With DFT (r2SCAN), we obtain for Pd5GeBi (P4/mmm, tetragonal) a states at Fermi level with spin-orbit coupling of 0.41 per eV per atom.
Calculations on Hf6TiIn (P4/mmm, tetragonal) with DFT (r2SCAN) yield a states at Fermi level with spin-orbit coupling of 1.19 per eV per atom.
Calculations on Rb4NaNp3S8 (R-3m, rhombohedral) with r2SCAN+rVV10 yield a states at Fermi level with spin-orbit coupling of 0.33 per eV per atom.
Calculations on CoRhIr2 (C2/m, monoclinic) with DFT (r2SCAN) yield a states at Fermi level with spin-orbit coupling of 0.96 per eV per atom and a cohesive energy with spin-orbit coupling of 5.67 eV/atom.
With r2SCAN+rVV10, we obtain for In2USnTe4 (P2/m, monoclinic) a states at Fermi level with spin-orbit coupling of 0.44 per eV per atom.
With DFT (r2SCAN), we obtain for MgRhIrAl (F-43m, cubic) a states at Fermi level with spin-orbit coupling of 0.25 per eV per atom and a cohesive energy with spin-orbit coupling of 5.05 eV/atom.
Calculations on LaSc4Au5 (P4/mmm, tetragonal) with DFT (r2SCAN) yield a states at Fermi level with spin-orbit coupling of 0.57 per eV per atom.
With DFT (r2SCAN), we obtain for SrAu6Bi2 (Immm, orthorhombic) a states at Fermi level with spin-orbit coupling of 0.39 per eV per atom.
Calculations on Ca2PdPt3 (R-3m) with DFT (r2SCAN) yield a states at Fermi level with spin-orbit coupling of 0.66 per eV per atom.
Calculations on Ba2GaSbN (P2_1/m, monoclinic) with r2SCAN+rVV10 yield a states at Fermi level with spin-orbit coupling of 0.39 per eV per atom.
Calculations on La3Ce2UN6 (C2/m, monoclinic) with DFT (r2SCAN) yield a states at Fermi level with spin-orbit coupling of 0.40 per eV per atom.
Calculations on WPd2 (Immm, orthorhombic) with DFT (r2SCAN) yield a states at Fermi level with spin-orbit coupling of 0.53 per eV per atom.